First-principles data

DFT-r2SCAN gives Mn2Pd9Zn (space group P4/mmm) a states at the Fermi level per eV per atom of its element (Mn 3d) of 0.22, a states at the Fermi level per eV per atom of its element (Pd 4d) of 0.94 and a states at the Fermi level per eV per atom of its element (Zn 3d) of 0.012.
DFT-r2SCAN gives Ca3Mg2In3 (space group Immm) (remark: metallic, and in good metals electrons carry most of the heat) a bulk over shear modulus of 1.37, a longitudinal sound speed of 4.23 km/s, a transverse sound speed of 2.57 km/s, a mean sound speed of 2.84 km/s, a Debye temperature of 284 K and a minimum lattice thermal conductivity of 0.59 W/(m K).
DFT-r2SCAN predicts that PbY2O2 (space group I4/mmm) has a plasma frequency of 4.94 eV, a rms Fermi velocity of 9.28 ×10⁵ m/s, a resistivity times mean free path of 21.8 ×10⁻¹⁶ Ω m², a lowest plasma frequency of 0.55 eV, a highest plasma frequency of 6.04 eV and a resistivity times mean free path along best axis of 14.7 ×10⁻¹⁶ Ω m².
DFT-r2SCAN gives NiRhPtGa (space group I-4m2) a nearest neighbours (Ni–Pt) of 2.61 Å, a nearest neighbours (Ni–Rh) of 2.61 Å and a nearest neighbours (Rh–Ga) of 2.61 Å.
r2SCAN+U predicts that ZnMn2F6 (space group Pnnm) has a field gradient Vzz (Zn) of -2.71 ×10²¹ V/m², a field gradient's asymmetry (Zn) of 0.75, a quadrupole coupling size (Zn) of 7.99 MHz, a highest NQR line (Zn) of 2.20 MHz, a field gradient Vzz (Mn) of 1.52 ×10²¹ V/m² and a field gradient's asymmetry (Mn) of 0.78.
DFT-r2SCAN predicts that Nb2RuSi2 (space group C2/m) has a permittivity at 633 nm (ε1) of 5.6 and a permittivity at 633 nm (ε2) of 28.
r2SCAN+rVV10 gives SrCa2ScSe4 (space group P2/m) a formation energy of -2.15 eV per atom.
DFT-r2SCAN gives LaY2GaC (space group P4/mmm) a formation energy of -0.48 eV per atom.
DFT-r2SCAN predicts that BaCa5 (space group P4/mmm) (remark: metallic, and in good metals electrons carry most of the heat) has a bulk over shear modulus of 2.10, a longitudinal sound speed of 3.57 km/s, a transverse sound speed of 1.93 km/s, a mean sound speed of 2.15 km/s, a Debye temperature of 178 K and a minimum lattice thermal conductivity of 0.32 W/(m K).
r2SCAN+rVV10 gives RbHgRhCl6 (space group P312) a volume of 29.3 Å³ per atom.
DFT-r2SCAN predicts that Sc6CoAl3 (space group P21/m) has a magnetisation of 0.002 T and a spin polarisation at Fermi level of 5 %.
DFT-r2SCAN predicts that Sc2ZrPd4Si4 (space group Immm) has a resistivity times mean free path along worst axis of 25.0 ×10⁻¹⁶ Ω m².
DFT-r2SCAN gives EuPt2Si2 (space group I4/mmm) a field gradient Vzz (Eu) of -3.87 ×10²¹ V/m², a field gradient's asymmetry (Eu) of 0.00, a quadrupole coupling size (Eu) of 84.6 MHz, a highest NQR line (Eu) of 25.4 MHz, a field gradient Vzz (Si) of 1.11 ×10²¹ V/m² and a field gradient's asymmetry (Si) of 0.00.
DFT-r2SCAN gives Sb4O7 (space group P-1) an electron effective mass of 1.00 electron masses.
DFT-r2SCAN predicts that Sc4ZrIn (space group Pmmm) has a states at the Fermi level of 0.99 per eV per atom.
DFT-r2SCAN predicts that FeAgZn4 (space group P4/mmm) has a formation energy of 0.00 eV per atom.
DFT-r2SCAN gives Cr2MnIr9 (space group P-1) a formation energy of -0.15 eV per atom.
DFT-r2SCAN gives Pd5Pt2Au2 (space group P-1) a plasma frequency of 4.62 eV, a rms Fermi velocity of 3.18 ×10⁵ m/s, a resistivity times mean free path of 9.67 ×10⁻¹⁶ Ω m², a lowest plasma frequency of 4.11 eV, a highest plasma frequency of 5.02 eV and a resistivity times mean free path along best axis of 8.35 ×10⁻¹⁶ Ω m².
r2SCAN+U gives CoGaTeO6 (space group C2/c) a formation energy of -1.37 eV per atom.
DFT-r2SCAN predicts that Sc2GaAl (space group Pmma) has a colour CIELAB (L*) of 82, a colour CIELAB (a*) of 0.00, a colour CIELAB (b*) of 2 and a colour CIELAB (C*) of 2.
DFT-HSE06 gives NiPtS4 (space group P2/m) a theoretical band gap of 0.42 eV.
DFT-r2SCAN gives CaCuAlSi2 (space group I-4m2) a field gradient Vzz (Ca) of 0.63 ×10²¹ V/m², a field gradient's asymmetry (Ca) of 0.00, a quadrupole coupling size (Ca) of 0.622 MHz, a highest NQR line (Ca) of 0.133 MHz, a field gradient Vzz (Cu) of -1.70 ×10²¹ V/m² and a field gradient's asymmetry (Cu) of 0.00.
DFT-r2SCAN gives YNi4Al (space group Cmmm) a volume of 13.8 Å³ per atom.
DFT-r2SCAN gives Y4AlSn3 (space group Pmm2) a plasma frequency of 3.17 eV, a rms Fermi velocity of 4.28 ×10⁵ m/s, a resistivity times mean free path of 21.7 ×10⁻¹⁶ Ω m², a lowest plasma frequency of 1.86 eV, a highest plasma frequency of 4.64 eV and a resistivity times mean free path along best axis of 10.0 ×10⁻¹⁶ Ω m².